Compound, System, Functional, Remark, "E^f at E_F of the metal electrode, vs. F2 and O2 molecules [eV]"
F on O's site in a stack of monoclinic HfO2(010) between TiN(001) electrodes with 7.5 more O per nm², "10.0 Å from the electrode's outer plane at interface 1, in the monoclinic HfO2, at a site bonded to 3 Hf, 9.4×10¹³ per cm²", r²SCAN, one site in one model; not checked against measurements, -0.21